Calculated properties

amorphous-phase InGaZnO4, O atom (bonded to 2 Ga and 1 Zn; 3.67 Å from the defect) at an O vacancy (charge +2; the missing O was bonded to 2 In and 1 Zn; nearest metals In at 2.2 Å, Ga at 2.4 Å, Zn at 2.7 Å, Ga at 3.0 Å and In at 3.0 Å) by LAK on r²SCAN geometries (remark: such values missed their lab check; a learned potential made the glass) -> nuclear quadrupole coupling constant C_Q of ¹⁷O 5.28 MHz